Task: estimate the vdW-DF-C09 result for Co3Ni2Ag3 (Cmmm).
Answer: magnetic moment 0.77 μB/atom

Task: estimate the HLE17 result for iridium on the titanium site in TiO₂-II (1 in every 8 substituted).
Answer: net spin magnetic moment per cell 1 Bohr magnetons and maximum atom-resolved spin moment 0.604 Bohr magnetons

Task: estimate the rev-vdW-DF2 result for a (101) surface slab of Pt₄Au (~10 Å thick ({531} of the parent cubic lattice)).
Answer: E_vac − E_F 5.50 eV

Task: estimate the SOGGA11 result for arsenic on the niobium site in cubic Nb₃Au (Pm3̄n) (1 in every 24 substituted) (remark: doubtful: it includes the strain energy of another functional's geometry).
Answer: substitutional energy -0.16 eV

Q: What does PET-OMat-S+D3(BJ) (machine-learned potential) give for monoclinic K₃Na₃Pt₃SbTe₅ (Cm) (middle one of the dopant pairs)?
A: The binding energy E_b of the defect pair (negative for attraction) is 0.062 eV.

Q: What does r2SCAN give for neutral bismuth on the indium site (site 1 of 3) in rhombohedral In₄Bi₃ (R3̄) (In-rich limit, 28-atom supercell)?
A: The ΔE_f is 0.35 eV.

Task: estimate the HSE06 result for scandium on the hafnium site in a sheet of HfSn₂Se₆ (1 in every 4 substituted).
Answer: calculated widest band gap in the vicinity of the Fermi level 1.050 eV and calculated electronic gap between occupied and empty levels 0.000 eV

Q: What does r2SCAN give for scandium on the aluminum site in D03 Fe₃Al (1 in every 8 substituted)?
A: The electronic density of states near the Fermi level (within about 0.4 eV) is 0.711 states/eV per atom, the spin polarisation near the Fermi level is -50.44 %, the net spin magnetic moment per cell is 59.65 Bohr magnetons and the maximum atom-resolved spin moment is 2.721 Bohr magnetons.

Task: estimate the AM05 result for zinc on the aluminum site (site 1 of 2) in rhombohedral TiPd₄Al₃ (R3̄m) (1 in every 12 substituted).
Answer: electronic density of states near the Fermi level (within about 0.4 eV) 0.547 states/eV per atom

Q: What does HSE06 give for a neutral Mn vacancy in a sheet of TaMnTe2 (32-atom cell)?
A: The electronic density of states near the Fermi level (within about 0.4 eV) is 0.295 states/eV per atom, the spin polarisation near the Fermi level is -5.28 % and the maximum atom-resolved spin moment is 3.436 Bohr magnetons.

Task: estimate the HSE06 result for the (112̄0) surface of rhombohedral B₂PSb (R3m) (3.5 Å thick layer).
Answer: ionization energy 5.84 eV

Task: estimate the PBEsol+DMFT result for the (110) surface of tetragonal MnPt₂Al (P4/mmm) (12.1 Å thick layer) (remark: not the ground state).
Answer: calculated energy gap 0.00 eV

Q: What does HSE06 give for the (101) surface of tetragonal Ag₂Cu₃ (P4/nmm) (11.3 Å thick layer)?
A: The E_vac − E_F is 4.16 eV.

Task: estimate the HSE06 result for silicon on the aluminum site in tetragonal Ag₂TlAlS₄ (I4̄) (1 in every 4 substituted).
Answer: calculated widest band gap in the vicinity of the Fermi level 1.335 eV

Q: What does PBEsol give for tetragonal Sr₃BeN₂O (P4/mmm)?
A: The hole conductivity effective mass (directional harmonic mean) is 0.683 m_e, the Hill-averaged shear modulus G_H is 36.37 GPa, the aggregate Young's modulus Y (VRH) is 94.99 GPa, the stiffness matrix element C11 is 150.7 GPa and the stiffness matrix element C12 is 43.60 GPa.

Task: estimate the PBEsol result for NbRu2Zn (Immm).
Answer: electronic density of states near the Fermi level (within about 0.4 eV) 0.807 states/eV per atom, Hill-averaged shear modulus G_H 85.96 GPa, aggregate Young's modulus Y (VRH) 230.6 GPa, Poisson's ratio (Hill) 0.341, polycrystalline longitudinal sound velocity 5.830 km/s and polycrystalline shear wave velocity 2.863 km/s